Calculations on Cu at the Hf position in baddeleyite-type HfO2 (off-site Cu, q = -2, total spin moment 1 μB) with DFT-r2SCAN yield a Cu displacement from the ideal lattice site of 0.63 Å.